First-principles data

CoP2U (P4/nmm), uniaxial strain ε = +3% along [001] by LDA => theoretical band-gap energy 0.00 eV
ordered TiWS0.5Se3.5 (P3m1) by r2SCAN+D3(BJ) => calculated density 6.947 g/cm^3, average nearest-neighbor distance 2.522 Å, a-axis lattice constant 3.362 Å, c lattice constant 25.60 Å, mean W-site bond distance (CN = 6) 2.520 Å
LiNaO4S (I-4) by HSE06 => theoretical band-gap energy 7.35 eV
Al2In (P-3m1), biaxially strained by -3% in the (0001) plane by WC (remark: without LO-TO splitting) => highest-frequency Γ mode without LO–TO splitting 254 1/cm
Cd5S6SeZn2 (R3m) by AK13 => hole effective mass mh* harmonically averaged over directions 0.603 mₑ
AlNiRu2 (Fm-3m) by PBEsol => D(E) averaged from about 0.2 eV below to about 0.2 eV above EF 1.134 states/eV per atom, Fermi-surface average of vF 2.769 10⁵ m/s, G_VRH 104.2 GPa, Young's modulus E in the Hill approximation 274.1 GPa, C11 307.4 GPa, C12 217.2 GPa
Al4Co2CuRu (I4/mmm) by r2SCAN => C33 250.6 GPa, C44 137.9 GPa, Poisson's ratio (Hill) 0.250, polycrystalline longitudinal sound velocity 7.110 km/s, polycrystalline shear wave velocity 4.103 km/s, Debye temperature ΘD from the average sound velocity 589.5 K
BiMnO4 (I41/amd), up-up-down-down spin configuration by r2SCAN => max. atomic spin moment ms 1.746 Bohr magnetons, E − E(FM start) 3.650 meV per Mn atom
Al7As3N2P2 (Cm), fixed Ga7N2P2As3 cell by N12 => theoretical minimum direct band gap 0.967 eV
WC-type zirconium monotelluride by PBEsol => E_form -0.99 eV atom⁻¹
Co2NiO4Si (Fmm2) by PET-OMat-S (machine-learned potential) => average volume per atom 11.5 Å3/atom
YScTl2Se4 (P2/m) by PBEsol => average volume per atom 26.4 Å3/atom
WRhNi2 (I4/mmm) by PBEsol => C13 219.8 GPa, C33 376.0 GPa, C44 164.8 GPa, Poisson's ratio (Hill) 0.319, polycrystalline longitudinal sound velocity 5.713 km/s, polycrystalline shear wave velocity 2.947 km/s
Co2NbTi3 (P4/mmm) by HSE06 => E_form -0.04 eV atom⁻¹
Mg2O4SnZn (P2/m), external pressure of 8 GPa by PBEsol => average volume per atom 10.7 Å3/atom
Ca2CdTe3 (Immm) by PET-OMAD-S (machine-learned potential) (remark: without LO-TO splitting) => highest-frequency Γ mode without LO–TO splitting 181 1/cm
InSr (R-3m), initialized in the CuPt-type phase by PBEsol => average volume per atom 34.8 Å3/atom
Pt4SiGe3 (Pmm2), on the lattice of Sn4SiGe3 by OFR2 => D(E) averaged from about 0.2 eV below to about 0.2 eV above EF 1.103 states/eV per atom
Rb3VCO8 (Cm) by r2SCAN => E_form -1.83 eV atom⁻¹
AuLiMn (I4mm), 120° magnetic spiral by BLYP => magnetic moment 0.00 Bohr magnetons per atom
TaPt2Ni (I4/mmm) by r2SCAN => E_form -0.69 eV atom⁻¹
NiOPSi (Pmc21) by vdW-DF2 (remark: doubtful: it includes the strain energy of another functional's geometry) => E_form -0.97 eV atom⁻¹
Nb5Zn (P4/mmm) by PBEsol (remark: without LO-TO splitting) => highest-frequency Γ mode without LO–TO splitting 226 1/cm
ZrPt5Co2 (I4/mmm) by LDA => D(E) averaged from about 0.2 eV below to about 0.2 eV above EF 1.000 states/eV per atom, degree of spin polarisation around EF -50.53 %, max. atomic spin moment ms 1.820 Bohr magnetons